Computed values

[HISS+SOC] hexalithium uranate (R3̄m), (101̄1) slab, 10.3 Å film: electron affinity χ = 1.31 eV